Simulation summary

1. β-silicon nitride, C$_\text{N}$–Al$_\text{Si}$ pair, charge +1, spin 1/2, on the N site with 3 Si at a mean 1.73 Å, about C1 symmetry, nucleus: Al with 3 N at 1.78 to 1.79 Å and 1 C at 2.26 Å, part of the defect, 2.26 Å from the atom with the most spin: PBEsol on HSE06 geometries ²⁷Al C$_Q$ 20.1 MHz, Voronoi spin population of the atom 0.057 electrons
2. perovskite SrTiO3 with 1 In for Ti and 1 Ta for Ti in 4 formula units, lowest arrangement found, stress-free, space group P1, pseudocubic axes a ≤ b ≤ c: PBEsol on r2SCAN+rVV10 geometries (remark: not checked against measurements) mean Z*$_{aa}$(Sr) 2.51 e, average Born effective charge of Sr along the b axis 2.53 e, site-averaged BEC of Sr along c 2.61 e, mean Z*$_{aa}$(Ti) 6.43 e, average Born effective charge of Ti along the b axis 6.45 e, site-averaged BEC of Ti along c 5.96 e
3. gas-phase reaction Rh(MeCp)(chd) → Rh(MeCp) + chd, chd: 1,3-cyclohexadiene: r2SCAN+rVV10//PBE0-D3(BJ) (remark: not checked against measurements) reaction enthalpy Δ$_r$H at T = 298 K 362.1 kJ/mol
4. an extra Bi atom in amorphous Ta2N, relaxed from the largest voids, mean over sites: DFT (r2SCAN) (remark: a learned potential made the glass) net atomic charge of Bi from Bader analysis, saddle point of the easiest hop -0.86 e, atoms-in-molecules (AIM) volume of Bi at the saddle of the easiest diffusion jump 26.3 Å^3, magnetic moment of Bi at the saddle point of the lowest-barrier hop 0.0 μB, distance between Bi and the closest neighboring atom at the saddle point of the lowest-barrier jump 2.68 Å
5. CO2 adsorbed on bare NiAl(110), coverage 1.08 per nm², reacted: split into O (on Al and Ni) and CO (on Ni), 1 C-O bond opened: r2SCAN+rVV10 (remark: this method missed its lab check; other products may be lower) reactive adsorption energy from the gas (negative if exothermic) -1.54 eV
6. gaseous Fe(C4H6)(CO)2⁺, doublet, cation of: (butadiene)dicarbonyliron: ωB97X-D3(BJ) (remark: a ground state's spin is unsure) Hirshfeld charge of the iron atom 0.18 e, Hirshfeld charge on the butadiene ligand 0.53 e, net charge on each carbonyl ligand from Hirshfeld population analysis 0.15 e, Hirshfeld spin population ρ$_{spin}$(Fe) 1.09, Hirshfeld spin population on the butadiene ligand -0.03, Hirshfeld spin density on each carbonyl ligand -0.03
7. P42/nmc tetragonal HfO$_2$ containing 37.5% cerium on the metal sites, cell and ions relaxed to zero stress, single Hf$_{20}$Ce$_{12}$O$_{64}$ SQS cell: r2SCAN+rVV10 (remark: the tetragonal cell is distorted, and is tetragonal only on average) mean Born dynamical charge of Ce 5.48 e, mean Born dynamical charge of Hf 5.41 e, mean Born dynamical charge of O -2.72 e
8. amorphous SiC:H with a hydrogen content of 42 at.% (simulation cell Si$_{40}$C$_{44}$H$_{60}$), one HF molecule, most stable location in one simulation box, center-to-nearest-atom distance in undisturbed glass: 2.22 Å, shortest H···H contact: 1.45 Å: r2SCAN on r2SCAN+rVV10 geometries (remark: not checked against measurements; the glass is a bond-switching model) E(host + dissolved gas) − E(host) − E(free gas) -0.21 eV
9. quartz (silicon dioxide) (P3$_2$21), Sb$_\text{Si}$, total magnetic moment 0 μB for q = +1 and 1 μB for q = 0: HISS (remark: such values missed their lab check) ΔE$_{rel}$ at q = +1, initial geometry q = 0 2.30 eV, ΔE$_{rel}$ at q = 0, initial geometry q = +1 1.93 eV
10. low-density non-crystalline InGaZnO$_4$ (mass density 5.53 g/cm³), Ga atom (neighbours O at 1.88, 1.89, 1.92, 1.95 and 2.00 Å; nearest metal In at 2.90 Å), no defects, quench #3: LAK ΔSCF on r2SCAN geometries (remark: not checked against measurements; a learned potential made the glass) ΔE$_B$(Ga 2p) with respect to the pristine-film Ga average 0.18 eV
11. a free-standing (001) film of 6 cation layers cut from polar orthorhombic (Pca21) Hf0.5Zr0.5O2, polar axis c, Hf and Zr in alternate planes, with 1 HCl taken up on each face per 26 Å² cell, faces named by its polarization as cut: HSE06 on r2SCAN+rVV10 geometries (remark: not checked against measurements; the film left that phase as it relaxed, and what it became depends on the search; sensitive to the arrangement of H; the k-mesh can miss a band edge) ionization potential E$_{vac}$ − E$_{VBM}$ at the positively polarized surface 9.03 eV, ionization energy of the negative polar surface 9.03 eV, electron affinity of the positive polar surface 3.99 eV, E$_{vac}$ − E$_{CBM}$ at the negative polar face 3.99 eV, calculated band gap (counting any surface states) 5.04 eV
12. 3C-silicon carbide, Ni$_\text{Si}$, total magnetic moment 1 μB for q = +1 and 2 μB for q = 0: DFT (r2SCAN) (remark: such barriers missed their lab check, and real ones can be far lower) ΔE$_b$ for e⁻ capture (Marcus), initial charge state +1 1.27 eV, activation barrier for capture of a hole at charge 0, Marcus model 0.04 eV
13. a-InGaZnO (In:Ga:Zn = 2:3:1), Zn atom (neighbours O at 1.96, 1.98, 2.11 and 2.15 Å; nearest metal Ga at 3.11 Å; 2.25 Å from the defect) at an O vacancy (charge +1; the missing O was bonded to 1 In, 1 Ga and 1 Zn; nearest metals In at 1.9 Å, Zn at 2.3 Å, Ga at 2.6 Å, In at 3.0 Å and In at 3.2 Å): LAK on r2SCAN geometries (remark: not checked against measurements; a learned potential made the glass; the isotropic part lacks core polarization; this form is never the stable one in HSE06) isotropic ⁶⁷Zn hyperfine coupling constant 6.7 MHz, zinc-67 principal hyperfine parameter A of smallest magnitude 5.1 MHz, intermediate-magnitude ⁶⁷Zn A-tensor principal component 6.3 MHz, ⁶⁷Zn hyperfine coupling A$_{zz}$ (largest-magnitude principal value) 8.6 MHz
14. a 5-atom Ru cluster on bare wurtzite ZnO(10-10), lowest form found, unreacted with the surface: r2SCAN+rVV10 (remark: this method missed its lab check; rests on an intact structure that is metastable against reacting with the surface) energy released per atom when isolated adatoms aggregate into the cluster (positive if exothermic) 1.81 eV, energy required to detach a single atom from the cluster onto the bare surface as an isolated adatom 2.59 eV, E$_{frag}$ (3 + 2 atoms, fragments adsorbed) 2.46 eV
15. elementary step IrO(CH$_2$CHCHCH$_2$)* + * → Ir(CH$_2$CHCHCH$_2$)* + O* on Ir(111): harmonic transition-state theory on RPBE//rev-vdW-DF2 log10 k$_{fwd}$ (s⁻¹) at 200 °C 9.8, log10 k$_{fwd}$ (s⁻¹) at 300 °C 10.4, log10 k$_{fwd}$ (s⁻¹) at 400 °C 10.9, log10 of the reverse reaction rate per site in s⁻¹ at unit coverages and 300 °C 6.4
16. Cr–In pair (neutral atoms, isolated), lowest-energy state found, zero impact parameter, as a function of c.m. collision energy: scalar-relativistic MP2 (remark: not checked against measurements) minimum approach distance at an energy of 1 eV 2.100 Å, minimum approach distance at an energy of 3 eV 1.940 Å, minimum approach distance at an energy of 10 eV 1.677 Å, minimum approach distance at an energy of 30 eV 1.407 Å, minimum approach distance at an energy of 300 eV 0.837 Å, minimum approach distance at an energy of 1000 eV 0.608 Å
17. slab model of the monoclinic HfO$_2$ (010) surface (P21/c, free-standing, 6 cation layers), NH$_3$ uptake: 2 per 26 Å² per face: r2SCAN+rVV10 (remark: not checked against measurements) effective coordination number (ECoN) of cation layer 1, counted from the surface (average of the two surfaces) 6.5, effective coordination number (ECoN) of cation layer 2, counted from the surface (average of the two surfaces) 6.7, effective coordination number (ECoN) of cation layer 3, counted from the surface (average of the two surfaces) 6.8
18. Σ67 (337)[1-10] symmetric tilt grain boundary in diamond-cubic Si: DFT-PBEsol (remark: not checked against measurements; a lower structure may exist; may depend on the cell's size) W$_{sep}$ (work of separation) 2.40 J/m²
19. gas-phase reaction Ga(NH2)(NMe2)2 → Ga(NMe2)2 + NH2: PBE0-D3(BJ) (remark: not checked against measurements) DH_298 (bond dissociation enthalpy) 355.6 kJ/mol, entropy change of the reaction at 298 K and 1 bar 161 J/(mol K)
20. the reaction CH3N(CH3)CH2CHN(CH)CH3* → CH3N(CH3)CH2CHN(C)CH3* + H* on Al/Co-terminated CoAl(110): harmonic transition-state theory on r2SCAN+rVV10//rev-vdW-DF2 (remark: the same calculation in rev-vdW-DF2 missed its lab check on barriers; the slab's lower magnetic state isn't used) log10 k$_{fwd}$ (s⁻¹) at 200 °C 9.9, log10 k$_{fwd}$ (s⁻¹) at 300 °C 10.5, log10 k$_{fwd}$ (s⁻¹) at 400 °C 11.0, log10 of the reverse reaction rate per site in s⁻¹ at unit coverages and 300 °C 4.1
21. the gas-phase dissociative electron attachment e⁻ + ZrCl(OH) → ZrCl⁻ + OH: ωB97M-V//ωB97X-D3(BJ) (remark: not checked against measurements; a ground state's spin is unsure) thermochemical threshold at 0 K 4.54 eV
22. gas-phase ion-pair formation e⁻ + MnCp(NH2) → Mn(NH2)⁺ + Cp⁻ + e⁻: B2GP-PLYP-D3(BJ)//ωB97X-D3(BJ) (remark: not checked against measurements) thermochemical threshold at 0 K 8.64 eV
23. I41/amd TiO$_2$ (anatase) as a freestanding (112) slab 8 cation layers thick, without adsorbed species: r2SCAN+rVV10 (remark: the same calculation in HSE06 missed its lab check; the k-mesh can miss a band edge) ionization energy from the bulk VBM averaged over both surfaces 8.17 eV
24. 1T-SnS$_2$ (monolayer, free-standing), defect: Sb adatom: rev-vdW-DF2 (remark: depends on the cell's size; a carrier spreads over the cell; not checked against measurements) formation energy for q = 0 with μ_Sb = E(bulk Sb) 1.18 eV
25. atomic Si on the Mo(111) surface, 1.9 Si atoms/nm², most stable site: rev-vdW-DF2 height of Si relative to the top atomic plane of the clean surface 0.84 Å, nearest-neighbor Si–Mo distance 2.51 Å, Bader charge of the silicon atom -0.45 e
26. clean Si(001)-(2×1) with the top three layers replaced by Ge, reaction SiH2Cl2(g) → SiHCl2* + H* (dissociative adsorption) at the two atoms of one dimer (bare Ge and bare Ge), periodic surface cell, 2.36 nm²: transition-state theory on HSE06-D3(BJ)//r2SCAN+rVV10 (remark: r2SCAN+rVV10 missed its lab check on barriers) log10 of the rate coefficient in s⁻¹ for crossing the barrier out of the adsorbed state at 800 °C 9.1, log10 of the rate coefficient in s⁻¹ for crossing the barrier out of the adsorbed state at 1000 °C 9.6
27. amorphous ternary oxide containing indium and gallium in a mole ratio of 1 to 5, O atom (bonded to 1 In and 2 Ga; 2.98 Å from the defect) at an O vacancy (charge 0; the missing O was bonded to 1 In and 3 Ga; nearest metals Ga at 1.3 Å, In at 2.2 Å, Ga at 2.4 Å, Ga at 3.0 Å and In at 3.5 Å): DFT (r2SCAN) (remark: such values missed their lab check; a learned potential made the glass) oxygen-17 quadrupolar coupling C_Q 4.58 MHz, η$_Q$ 0.17
28. the gas-phase reaction ZrCl3(NHMe) → ZrHCl3 + HN=CH2: PBE0-D3(BJ) (remark: not checked against measurements; the saddle lies below the separated products) single-step enthalpy barrier at 298 K 191.6 kJ/mol, entropy of activation at 298 K and 1 bar (one step) -12 J/(mol K)
29. gas-phase dissociative electron attachment e⁻ + tBuBr → CH3CBr(CH2)CH3⁻ (as loosely held pieces) + H, parent molecule: tert-butyl bromide: r2SCAN-D4//ωB97X-D3(BJ) (remark: not checked against measurements) thermochemical threshold at 0 K 0.88 eV
30. vacant Si site near the interface between a pseudomorphic Si$_{0.5}$Ge$_{0.5}$ layer and its Si(001) substrate, z = 7.7 Å into Si$_{0.5}$Ge$_{0.5}$, with z = 0 at interface 1, site surrounded by 2 Ge and 2 Si nearest neighbours: hybrid DFT (HSE06) (remark: one site in one model; shallow levels aren't counted) stable defect charge at E$_F$ − E$_V$ = 0, with E$_V$ that of Si$_{0.5}$Ge$_{0.5}$ 0.00 e, stable charge state at the CBM of Si$_{0.5}$Ge$_{0.5}$ -2 e
31. Re substituting for Mo in free-standing monolayer 2H-MoTe$_2$: hybrid DFT (HSE06) (remark: the spin is unsure; may be a broken-symmetry spin state; such sites, shapes and spins missed their lab check) total spin magnetization for charge state -1 0.0 μB
32. an isolated pair of neutral Sn and Cs atoms, lowest electronic state found, head-on collision, by centre-of-mass energy: scalar-relativistic r2SCAN (remark: not checked against measurements) minimum approach distance at an energy of 1000 eV 0.743 Å, minimum approach distance at an energy of 3000 eV 0.534 Å